{"compound": "pristine Si(100) in the p(2×2) asymmetric-dimer structure", "system": "gain peak (mostly the C-H stretch of CH bonded to two C and Hf) in the infrared difference spectrum (after less before, reacting groups only, field normal to the surface, 20 cm-1 line width) of the step HfCp(NMe2)3 → Hf(C5H5)(NMe2)2* + NMe2*, 1.2 nm² per periodic cell", "method": "r2SCAN+rVV10", "remark": "not checked against measurements; the product may have lower forms", "infrared intensity gained (per cell, as that of one line of the same height) [km/mol]": 3.6}